DFT results

compound	system	method	remark	reaction energy of ligand uptake [eV]
amorphous form of AlF3	reaction Al* + F* + SiCl4(g) → AlCl* + SiFCl3(g) at a top Al atom (originally bonded to 5 F), simulation cell with a 1.39 nm² cross-section parallel to the surface	ωB97M-V//r²SCAN+rVV10	not checked against measurements; one site of one small amorphous model	-0.23